According to PBE, ReRu (R-3m) has a ΔE_f of 0.05 eV per atom.
At the LDA level, Sc2In2AlBN6 (Cm) (remark: doubtful: it includes the strain energy of another functional's geometry) shows a ΔE_f of -1.15 eV per atom.
At the PET-MAD-S 1.6 (machine-learned potential) level, Al3AsSb2 (I-4m2) shows a ΔE_f of -0.35 eV per atom.
At the PET-OMAD-S (machine-learned potential) level, As2BaPt2Sr (P-3m1) shows a ΔE_f of -0.96 eV per atom.
According to r²SCAN, BaTiTe3 (P63/mmc) has a ΔE_f of -1.27 eV per atom.
At the LDA level, Al2CGeMg (P3m1) shows a ΔE_f of 0.20 eV per atom.
At the PBEsol level, As2Mg4S (P-6m2) shows a ΔE_f of -0.64 eV per atom.
At the MS2 level, BiGa2Se4 (P4/nnc) (remark: doubtful: it includes the strain energy of another functional's geometry) shows a ΔE_f of -0.55 eV per atom.
According to RPBE, orthorhombic Cd2O4Sn has a ΔE_f of -1.21 eV per atom.
According to PBE, Nb2P3Ta (I4/mmm) has a ΔE_f of -0.57 eV per atom.
According to PBEsol, Ag2Co3Tm (P6/mmm) has a ΔE_f of 0.20 eV per atom.
At the PBE level, FeInO3 (Pm-3m) shows a ΔE_f of -1.00 eV per atom.
According to SCAN, GeO8Si2Ti (P3m1) (remark: doubtful: it includes the strain energy of another functional's geometry) has a ΔE_f of -2.70 eV per atom.
According to LDA, O5ReSn (Amm2) (remark: doubtful) has a ΔE_f of -1.78 eV per atom.
At the RPBE level, HfSi2Ti (Cmmm) (remark: doubtful: it includes the strain energy of another functional's geometry) shows a ΔE_f of -0.38 eV per atom.
At the LDA level, BCoFe (Fmmm) (remark: doubtful: it includes the strain energy of another functional's geometry) shows a ΔE_f of -0.34 eV per atom.